- 2H-AlN, defect pair of a calcium atom occupying an aluminum lattice site and a hydrogen interstitial (Ca_Al–Hᵢ), charge -1, spin 1/2, about Cs symmetry, nucleus: N with 4 Al at 1.90 to 1.94 Å, 2.29 Å from the atom with the most spin: r²SCAN on HSE06 geometries (remark: this charge is never the stable one; in a test radical the isotropic part was over 25% off the all-electron value) a_iso(¹⁴N) 11.7 MHz, nitrogen-14 anisotropic hyperfine parameter (A∥ − a)/2 3.39 MHz
- bare CoSi2(111), ending in a Si-Co-Si trilayer, ordered monolayer of the thiol C10H5F17S (R-SH → RS* + ½ H2, R = 1H,1H,2H,2H-perfluorodecyl), molecular coverage 2.34 nm⁻², 2 per periodic cell: rev-vdW-DF2 (remark: this kind of calculation missed its lab check; such tilts were far too large) avg. tail tilt vs. surface normal 52.5 degrees
- beta-Si₃N₄, tantalum interstitial (Taᵢ), spin state with total moment 0 μB for defect charge -1 and 1 μB for defect charge -2, metastable form of the defect at charge -1: DD-r²SCAN (remark: one charge is never the lowest (negative U); a lower electronic state was found; the same atoms are lower as another defect; such values missed their lab check) FWHM at 0 K of the luminescence from electron capture by a centre of charge -1 0.49 eV, emission FWHM at 0 K for hole capture in charge state -2 0.50 eV
- zircon (ZrSiO₄), lanthanum atom occupying a zirconium lattice site (La_Zr), charge +1, spin 1, about C1 symmetry, nucleus: Zr with 8 O at 2.05 to 2.31 Å, 2.11 Å from the atom with the most spin: HSE06 hybrid DFT (remark: the defect's images may have set the spin's place; the isotropic part is numerically unsure by about 3 MHz; the isotropic part lacks core polarization) isotropic component of the ⁹¹Zr hyperfine tensor 5.44 MHz
- monolayer MoS₂ with F substituting for S at 2.9 per nm², recoil ejection of MoF from the surface, E_kick = 11.29 eV away from the surface along its normal, on MoF as a whole incl. bridging ligands, single run, 3 Mo-S, 2 Mo-F and 1 F-Mo anchoring bonds, Mo 1.51 Å below the topmost atom, 1.40 nm² cell, 0 K, fragment tracked as kicked atoms with attached ligands, dissociated ones removed: r²SCAN molecular dynamics drag-back force on the escaping fragment at 133.88 fs 2.19 eV/Å, drag-back force on the escaping fragment at 164.79 fs -3.05 eV/Å, drag-back force on the escaping fragment at 193.4 fs 2.79 eV/Å, drag-back force on the escaping fragment at 231.2 fs -2.61 eV/Å, drag-back force on the escaping fragment at 267.16 fs 1.30 eV/Å
- gas-phase reaction of Cp2WH2 with BCl₃ to give Cp2W(H)Cl and BHCl₂: PW6B95-D3(BJ)//ωB97X-D3(BJ) (remark: not checked against measurements) ΔH‡ (298 K, singlet path, vs. separated reactants) 39.8 kJ/mol
- amorphous Ga-Zn oxide (Ga:Zn = 1:1), Ga atom (bonded to 4 O; 3.75 Å from the defect) at an O vacancy (charge +2; the missing O was bonded to 4 Zn; nearest metals Zn at 2.3 Å, Zn at 2.5 Å, Zn at 2.7 Å, Zn at 2.7 Å and Ga at 3.3 Å): r2SCAN meta-GGA (remark: such values missed their lab check; a learned potential made the glass) NQCC C_Q for Ga-71 20.7 MHz, electric field gradient asymmetry parameter 0.85
- cubic-phase TaN (100) surface, bare before adsorption, with 15.6 × 10¹⁴ O atoms/cm² adsorbed, reaction 1/2 O2(g) → O(surface), 0.77 nm² supercell: r²SCAN+rVV10 (remark: not checked against measurements; a rebuilt layer, which a real surface needn't reach; r2SCAN+rVV10's magnetism here may be an artefact; the slab may be too thin; the starting surface has a lower form) average reaction energy from zero to this coverage -4.37 eV, coverage-averaged reaction energy, 10.4 nm⁻² → this coverage -4.00 eV